CeRu3Si2 (P6/mmm) by r2SCAN → V/N 16 Å3/atom
tetragonal Pd<sub>11</sub>Co<sub>14</sub>Lu<sub>3</sub> (P4/mmm) by PBEsol → V/N 13 Å3/atom